Formula, Space group, System, Functional, Remark, Result
bare GaAs(001)-c(4×4)α, -, "reaction H2O(g) → OH* + H* (dissociative adsorption; OH goes to the Ga atom and H to the As atom) at the two atoms of one dimer (bare Ga and bare As), central dimer of the block, 1.28 nm² surface cell", rev-vdW-DF2//r2SCAN+rVV10, not checked against measurements, "ΔE_ads before reaction (negative if bound) -0.55 eV; reaction energy with the separated reactants as the zero of energy, to the product -0.12 eV"
"Ca,Ta-codoped polar orthorhombic ZrO₂ (Pca2₁) with 6.25% Ca and 12.5% Ta on the cation sites", -, "fully relaxed Zr₂₆Ta₄Ca₂O₆₄ supercell, one special quasi-random structure", DFT-HSE06, -, "ε_r^S (static, mean) 27.2; clamped static relative permittivity along a (long axis) 21.7; static dielectric constant along b at fixed strain 31.1; ε_c at fixed strain (static, polar axis) 28.6"
the gas-phase ligand exchange Hf(CH3)F3 + Al(CH3)3 → Hf(CH3)2F2 + Al(CH3)2F, -, -, collision-limit rate theory on ωB97M-V//ωB97X-D3(BJ), "not checked against measurements; no saddle was found, and the real rate may be far lower; the pair may be trapped as a complex", decadic logarithm of an upper limit on the probability that a collision results in reaction at 100 °C in the high-pressure limit -2.4; decadic logarithm of an upper limit on the probability that a collision results in reaction at 200 °C in the high-pressure limit -1.7; decadic logarithm of an upper limit on the probability that a collision results in reaction at 300 °C in the high-pressure limit -1.3; decadic logarithm of an upper limit on the probability that a collision results in reaction at 400 °C in the high-pressure limit -1.0
Co, P6₃/mmc, "[1̄21̄0] step (for a miscut toward (0001)) on the (101̄1) surface, monolayer-high step on the unreconstructed (202̄3) vicinal surface, 10.0 Å wide terraces with closely spaced top two planes, edge termination second lowest in PBEsol energy, with 7-fold coordinated Co as its least coordinated atom", LDA on rescaled PBEsol geometries, such dipoles came out smaller than the few measured ones, dipole moment per step-edge period μ_step (positive for a work function decrease) 0.122 D
"2nd intermediate of water cleaving the Si–N bond of Si(NH₂)₂(OH)–NHSiH₃ (cluster model, silicon nitride) in aqueous solution", -, "4 further explicit waters, in pure water, associative path; at this point: adduct", B3LYP-D4/C-PCM, -, internuclear distance of the scissile Si–N bond to the leaving group 1.742 Å
"metal–ferroelectric–metal stack (P4mm PbZr₀.₅Ti₀.₅O₃ (001) film, VN (001) electrodes, short-circuited)", -, "17 cation planes thick, ending in (Zr,Ti)O2, ordered alloy, rock-salt VN strained to fit the film, abrupt single-domain model", LDA on r2SCAN+rVV10 geometries, "the same calculation in HSE06 missed its lab check; sensitive to spin; carriers spilled into the film in r2SCAN+rVV10, so barriers and fields reflect a pinned band edge, not the interface", electron Schottky barrier height with polarization pointing away from the interface 0.35 eV; electron injection barrier at the electrode to which the polarization points -0.29 eV; Schottky barrier for holes Φ_Bp (P away from the contact) 2.00 eV; Schottky barrier for holes Φ_Bp (P toward the contact) 2.63 eV
a-In–Ga–Zn–O with cation ratio In:Ga:Zn = 3:2:1, -, "O atom (bonded to 2 In and 1 Ga at 1.91 to 2.11 Å), no defects, quench #3", r2SCAN with semicore states, such values missed their lab check; a learned potential made the glass, C_Q(¹⁷O) 3.44 MHz
2H-WS₂, -, "tantalum–vacancy defect pair (Ta_{W}–V_{S}), 2H polytype, at the measured lattice, charge -1, atom: S with 2 W at 2.38 Å and 1 Ta at 2.41 Å, 2.4 Å from the defect", PBEsol ΔSCF on r2SCAN geometries, "such values missed their lab check, which had only other elements", S 2p core-level shift relative to the perfect crystal -0.79 eV
clean GaP(110) surface, -, "etch step *Ga + *PH2 + HF(g) → *Ga-F + PH3(g) (HF turning PH2 into PH3; once the site has reacted with 2 HF), 1.25 nm² supercell", HSE06-D3(BJ)//r2SCAN+rVV10, not checked against measurements, energy of adsorption before reaction (negative = favourable) -0.62 eV; energy of the separated products relative to the separated reactants 0.70 eV; reaction energy from separated reactants to separated products at the most favorable site found 0.39 eV; reaction energy before product desorption (relative to isolated reactants) -0.53 eV
tetragonal SrTiO₃, I4/mcm, "manganese replacing titanium (Mn_{Ti}), charge -1, spin 2, about C1 symmetry, nucleus: O with 1 Ti at 1.88 Å, 1 Mn at 1.98 Å and 4 Sr at 2.67 to 2.83 Å, 1.98 Å from the atom with the most spin", PBEsol on HSE06 geometries, some of the distortion may be the host's own, ¹⁷O isotropic hyperfine coupling constant -3.34 MHz; anisotropic ¹⁷O hyperfine coupling constant b (A∥ = a + 2b) 0.45 MHz; eQV_zz/h at the ¹⁷O nucleus -2.01 MHz; atomic spin population (Voronoi partitioning) 0.034 electrons
free-standing rutile (P42/mnm) GeO₂(110) slab with 6 cation layers, -, "bare 2×1 supercell of 36 Å² with 2 Sc substituting for Ge and 1 O vacancy, dopants in cation layer 2 from the surface", r2SCAN+rVV10, not checked against measurements, "average bond-vector distortion on doping, cation layer 1 counted from the dopant side 0.37 Å; average bond-vector distortion on doping, cation layer 2 counted from the dopant side 0.34 Å; average bond-vector distortion on doping, cation layer 3 counted from the dopant side 0.05 Å; average bond-vector distortion on doping, cation layer 4 counted from the dopant side 0.02 Å; average bond-vector distortion on doping, cation layer 5 counted from the dopant side 0.01 Å; average bond-vector distortion on doping, cation layer 6 counted from the dopant side 0.00 Å"
amorphous Ga-Zn oxide (Ga:Zn = 5:1), -, "Ga atom (neighbours O at 1.78, 1.85, 1.86 and 1.88 Å; nearest metal Ga at 3.05 Å; 2.3 Å from the defect) at an O vacancy with two H 3.8 and 4.0 Å away (charge +1; as unbonded H and H on metal; the missing O was bonded to 3 Ga; the metals nearest to the vacant site are Ga at 1.7 Å, Ga at 2.1 Å, Ga at 2.5 Å, Ga at 3.0 Å and Ga at 3.4 Å)", LAK on r2SCAN geometries, a learned potential made the glass; the isotropic part lacks core polarization; this form is never the stable one in HSE06, A_iso(⁶⁹Ga) -115 MHz; principal ⁶⁹Ga hyperfine coupling constant of smallest magnitude -110 MHz; ⁶⁹Ga HFC tensor principal value of intermediate magnitude -116 MHz; ⁶⁹Ga hyperfine coupling A_zz (largest-magnitude principal value) -118 MHz
gas-phase reaction of MoI₄ with HN(CH₃)₂ to form Mo(N(CH₃)₂)I3 by proton transfer and HI elimination, -, -, ωB97X-D3(BJ), -, "triplet-path activation entropy from the free reactants (298 K, 1 bar) -146.2 J/(mol K); ZPE correction to ΔH‡ (triplet surface, relative to separated reactants) -13.8 kJ/mol"
interstitial O near the interface of amorphous SiO2 on amorphous InGaZnO4, -, "3.7 Å into the amorphous InGaZnO4 from interface 1, bonded to 1 O at charge +2, bonded to 2 Ga + 1 In at charge -2, Fermi level at the VBM of amorphous InGaZnO4, against O2 molecules", HISS, one site in one model; includes a wider rearrangement of the stack; not converged with the cell's size; its depth differs with its charge; not checked against measurements, ΔH_f (q = +2) -2.99 eV; ΔH_f (q = -2) 6.01 eV
elementary step Al(C₂H₅)₃F* → Al(C₂H₅)₂F* + C₂H₅* on RuAl(110) with mixed Al/Ru termination, -, -, harmonic transition-state theory on rev-vdW-DF2, this method missed its lab check on barriers, "log10 of the site-normalized backward rate constant in s⁻¹ at unit coverages, 300 °C 6.7"
gas-phase reaction Nb((CH3)3CN)(N(CH3)2)3 → Nb((CH3)3CN)(CH3NCH2)(N(CH3)2) + HN(CH3)2, -, -, transition-state theory on ωB97M(2)//PBE0-D3(BJ) with Lindemann falloff, the same calculation in ωB97M-V missed its lab check on main-group rates; the saddle lies below the separated products, upper-limit log10 k (k in s⁻¹) at 300 °C with 100 Pa of N₂ as bath gas -2.0